DFT results

We ran transition-state theory on ωB97M-V//r2SCAN+rVV10 on the reaction O-Co(C5H5)* + H2 → O-CoH* + CpH (co-reactant's ligand exchange; following O-H* + CoCp2 → O-Co(C5H5)* + CpH; the grafted Co is bonded to one O and one OH of the surface) on α-cristobalite SiO2(101) with 4.9 single Si-OH groups per nm² (in-plane supercell area 1.63 nm²) (remark: r2SCAN+rVV10 missed its lab check on barriers; a spin crossing wasn't calculated; its electronic state is in doubt; the products lie above the transition state; the reference surface isn't in its lowest form) and found that its log10 of the rate of crossing the barrier in s⁻¹ (from the gas at 1 Torr, per free site, 100 °C) is -9.1, its log10 of the rate of crossing the barrier in s⁻¹ (from the gas at 1 Torr, per free site, 200 °C) is -6.5, its log10 of the rate of crossing the barrier in s⁻¹ (from the gas at 1 Torr, per free site, 300 °C) is -4.8 and its log10 of the rate of crossing the barrier in s⁻¹ (from the gas at 1 Torr, per free site, 400 °C) is -3.6. When the etch step (*Ge)3GeBr + H2O(g) → (*Ge)2GeBr(OH) + *GeH (H2O breaking the Ge-Ge back bond) on Ge(111), with one Br on each top Ge atom (1.25 nm² cell) is calculated with transition-state theory on HSE06-D3(BJ)//r2SCAN+rVV10 (remark: r2SCAN+rVV10 missed its lab check on barriers), the log10 of the rate of crossing the barrier in s⁻¹ (from the gas at 1 Torr, per free site, 25 °C) is -42.4, the log10 of the rate of crossing the barrier in s⁻¹ (from the gas at 1 Torr, per free site, 250 °C) is -23.3, the log10 of the rate of crossing the barrier in s⁻¹ (from the gas at 1 Torr, per free site, 600 °C) is -13.0 and the log10 of the rate constant of crossing the barrier in s⁻¹ (from the adsorbed state, 25 °C) is -35.7. We ran transition-state theory on r2SCAN+rVV10 on the etch step (*Si)(*SiH)Si(OH)2 + H2O(g) → (*SiH)Si(OH)3 + *SiH (H2O breaking the Si-Si back bond; once the site has reacted with 1 H2O) on H-terminated Si(110) (one H per surface Si atom) (A_cell = 1.25 nm²) (remark: this method missed its lab check on barriers) and found that its log10 of the rate of crossing the barrier in s⁻¹ (from the gas at 1 Torr, per free site, 25 °C) is -8.1, its log10 of the rate of crossing the barrier in s⁻¹ (from the gas at 1 Torr, per free site, 250 °C) is -3.4, its log10 of the rate of crossing the barrier in s⁻¹ (from the gas at 1 Torr, per free site, 600 °C) is -0.8, its log10 of the rate constant of crossing the barrier in s⁻¹ (from the adsorbed state, 25 °C) is -5.5, its log10 of the rate constant of crossing the barrier in s⁻¹ (from the adsorbed state, 250 °C) is 2.4 and its log10 of the rate constant of crossing the barrier in s⁻¹ (from the adsorbed state, 600 °C) is 6.6. When the reaction N-H* + VCl4 → N-VCl3* + HCl (first ligand exchange) on β-Si3N4(0001) with 6.0 surface NH2 and 6.0 surface NH species per square nanometre (in-plane supercell area 1.50 nm²) is calculated with transition-state theory on HSE06-D3(BJ)//r2SCAN+rVV10 with a ωB97M-V cluster correction (remark: r2SCAN+rVV10 missed its lab check on barriers; a lower path may exist), the log10 of the rate of crossing the barrier in s⁻¹ (from the gas at 1 Torr, per free site, 200 °C) is 1.6, the log10 of the rate of crossing the barrier in s⁻¹ (from the gas at 1 Torr, per free site, 300 °C) is 1.4, the log10 of the rate of crossing the barrier in s⁻¹ (from the gas at 1 Torr, per free site, 400 °C) is 1.3, the log10 of the rate constant of crossing the barrier in s⁻¹ (from the adsorbed state, 100 °C) is 0.5, the log10 of the rate constant of crossing the barrier in s⁻¹ (from the adsorbed state, 200 °C) is 3.1 and the log10 of the rate constant of crossing the barrier in s⁻¹ (from the adsorbed state, 300 °C) is 4.8. When the ligand transfer F* + SiHCl(CH3)2 → Cl* + SiHF(CH3)2, which hands Cl to a top Ga atom (originally bonded to 5 F) on amorphous GaF3 (a-GaF3) (1.39 nm² slab cell) is calculated with transition-state theory on rev-vdW-DF2//r2SCAN+rVV10 (remark: r2SCAN+rVV10 missed its lab check on barriers; one site of one small amorphous model), the log10 of the rate of crossing the barrier in s⁻¹ (from the gas at 1 Torr, per free site, 150 °C) is 2.7, the log10 of the rate of crossing the barrier in s⁻¹ (from the gas at 1 Torr, per free site, 250 °C) is 2.3, the log10 of the rate of crossing the barrier in s⁻¹ (from the gas at 1 Torr, per free site, 350 °C) is 2.0, the log10 of the rate constant of crossing the barrier in s⁻¹ (from the adsorbed state, 150 °C) is 9.3, the log10 of the rate constant of crossing the barrier in s⁻¹ (from the adsorbed state, 250 °C) is 9.9 and the log10 of the rate constant of crossing the barrier in s⁻¹ (from the adsorbed state, 350 °C) is 10.3. When the reaction SbH3(g) → SbH2* + H* (dissociative adsorption; SbH2 goes to the Ge atom and H to the Sn atom) at neighbouring atoms of two dimers in one row (bare Ge and bare Sn) on clean Ge(001)-(2×1) (in-plane supercell area 2.56 nm²) is calculated with transition-state theory on r2SCAN+rVV10 (remark: this method missed its lab check on barriers; a barrierless path may exist), the log10 of the rate of crossing the barrier in s⁻¹ (from the gas at 1 Torr, per free site, 500 °C) is 4.4, the log10 of the rate constant of crossing the barrier in s⁻¹ (from the adsorbed state, 300 °C) is 8.8, the log10 of the rate constant of crossing the barrier in s⁻¹ (from the adsorbed state, 400 °C) is 9.3 and the log10 of the rate constant of crossing the barrier in s⁻¹ (from the adsorbed state, 500 °C) is 9.6. When the reaction Al(CH3)3(g) → Al(CH3)2* + CH3* (dissociative adsorption) at the two atoms of one dimer (bare As and bare As) on clean InAs(001)-β2(2×4) (the dimer is a top one, 2.96 nm² cell) is calculated with transition-state theory on rev-vdW-DF2//r2SCAN+rVV10 (remark: r2SCAN+rVV10 missed its lab check on barriers), the log10 of the rate of crossing the barrier in s⁻¹ (from the gas at 1 Torr, per free site, 400 °C) is -3.9, the log10 of the rate of crossing the barrier in s⁻¹ (from the gas at 1 Torr, per free site, 550 °C) is -3.1, the log10 of the rate of crossing the barrier in s⁻¹ (from the gas at 1 Torr, per free site, 700 °C) is -2.5, the log10 of the rate constant of crossing the barrier in s⁻¹ (from the adsorbed state, 400 °C) is 4.1, the log10 of the rate constant of crossing the barrier in s⁻¹ (from the adsorbed state, 550 °C) is 5.7 and the log10 of the rate constant of crossing the barrier in s⁻¹ (from the adsorbed state, 700 °C) is 6.8. When the reaction O-WF5* + H2O → O-WF4(OH)* + HF (co-reactant's ligand exchange; following O-H* + WF6 → O-WF5* + HF; the grafted W is bonded to one O of the surface) on hydroxylated α-Al2O3(0001) slab carrying 15.3 bridging OH groups per square nanometre (A_cell = 1.37 nm²) is calculated with transition-state theory on rev-vdW-DF2//r2SCAN+rVV10 (remark: r2SCAN+rVV10 missed its lab check on barriers), the log10 of the rate of crossing the barrier in s⁻¹ (from the gas at 1 Torr, per free site, 100 °C) is -2.5, the log10 of the rate of crossing the barrier in s⁻¹ (from the gas at 1 Torr, per free site, 200 °C) is -1.8, the log10 of the rate of crossing the barrier in s⁻¹ (from the gas at 1 Torr, per free site, 300 °C) is -1.4, the log10 of the rate of crossing the barrier in s⁻¹ (from the gas at 1 Torr, per free site, 400 °C) is -1.0, the log10 of the rate constant of crossing the barrier in s⁻¹ (from the adsorbed state, 100 °C) is -0.5 and the log10 of the rate constant of crossing the barrier in s⁻¹ (from the adsorbed state, 200 °C) is 1.9. We ran transition-state theory on rev-vdW-DF2//r2SCAN+rVV10 on the etch step CF4(g) → CF3 (on 3 Ni) + F (on 2 Ni) (CF4 breaking its C-F bond) on pristine Ni(100) surface (0.96 nm² slab cell) (remark: not checked against measurements) and found that its log10 of the rate of crossing the barrier in s⁻¹ (from the gas at 1 Torr, per free site, 25 °C) is -19.1, its log10 of the rate of crossing the barrier in s⁻¹ (from the gas at 1 Torr, per free site, 250 °C) is -9.2, its log10 of the rate of crossing the barrier in s⁻¹ (from the gas at 1 Torr, per free site, 600 °C) is -3.7 and its log10 of the rate constant of crossing the barrier in s⁻¹ (from the adsorbed state, 25 °C) is -10.9. We ran transition-state theory on HSE06-D3(BJ)//r2SCAN+rVV10 on the reaction O-AlMeCl* + H2O → O-AlCl(OH)* + CH4 (co-reactant's ligand exchange; following O-H* + AlMe2Cl → O-AlMeCl* + CH4; the grafted Al is bonded to two O and one OH of the surface) on hydroxylated monoclinic HfO2(001), with 7.6 bridging OH per nm² (1.06 nm² cell) (remark: r2SCAN+rVV10 missed its lab check on barriers; the barrier may be largely the molecule's release from another site) and found that its log10 of the rate of crossing the barrier in s⁻¹ (from the gas at 1 Torr, per free site, 200 °C) is 0.9, its log10 of the rate of crossing the barrier in s⁻¹ (from the gas at 1 Torr, per free site, 300 °C) is 1.0, its log10 of the rate of crossing the barrier in s⁻¹ (from the gas at 1 Torr, per free site, 400 °C) is 1.2, its log10 of the rate constant of crossing the barrier in s⁻¹ (from the adsorbed state, 100 °C) is -0.9, its log10 of the rate constant of crossing the barrier in s⁻¹ (from the adsorbed state, 200 °C) is 2.0 and its log10 of the rate constant of crossing the barrier in s⁻¹ (from the adsorbed state, 300 °C) is 3.9. We ran transition-state theory on r2SCAN+rVV10 on the reaction Si2H6(g) → SiH3* + SiH3* (dissociative adsorption; SiH3 goes to the Ga atom and SiH3 to the As atom) at two bonded surface atoms (bare Ga and bare As) on clean GaAs(111)A-2×2 (1.66 nm² cell) (remark: this method missed its lab check on barriers) and found that its log10 of the rate of crossing the barrier in s⁻¹ (from the gas at 1 Torr, per free site, 400 °C) is -8.2, its log10 of the rate of crossing the barrier in s⁻¹ (from the gas at 1 Torr, per free site, 550 °C) is -6.4, its log10 of the rate of crossing the barrier in s⁻¹ (from the gas at 1 Torr, per free site, 700 °C) is -5.1, its log10 of the rate constant of crossing the barrier in s⁻¹ (from the adsorbed state, 400 °C) is -0.4, its log10 of the rate constant of crossing the barrier in s⁻¹ (from the adsorbed state, 550 °C) is 1.8 and its log10 of the rate constant of crossing the barrier in s⁻¹ (from the adsorbed state, 700 °C) is 3.3. When the etch step (*C)2(*CH)CH + HCl(g) → (*C)2(*CH)CCl + H2(g) (HCl replacing H) on diamond(100)-(2×1), with one H on each dimer atom (1.01 nm² cell) is calculated with transition-state theory on r2SCAN+rVV10 (remark: this method missed its lab check on barriers), the log10 of the rate of crossing the barrier in s⁻¹ (from the gas at 1 Torr, per free site, 25 °C) is -45.6, the log10 of the rate of crossing the barrier in s⁻¹ (from the gas at 1 Torr, per free site, 250 °C) is -24.1, the log10 of the rate of crossing the barrier in s⁻¹ (from the gas at 1 Torr, per free site, 600 °C) is -12.4, the log10 of the rate constant of crossing the barrier in s⁻¹ (from the adsorbed state, 25 °C) is -39.6 and the log10 of the rate constant of crossing the barrier in s⁻¹ (from the adsorbed state, 250 °C) is -17.3.